amorphous InGaZnO₄, O atom (bonded to 1 Ga and 2 Zn; 3.21 Å from the defect) at interstitial H (charge -1; as a hydroxyl; nearest metals Zn at 2.3 Å, Zn at 2.5 Å, Zn at 2.6 Å, In at 2.7 Å and Ga at 3.3 Å) by HSE06 on r2SCAN geometries (remark: such values missed their lab check; a learned potential made the glass; it may ionize in a larger cell; metals trap two of the electrons, and in HSE06 such forms are almost never as stable as charge +1) -> nuclear quadrupole coupling constant C_Q of ¹⁷O 4.82 MHz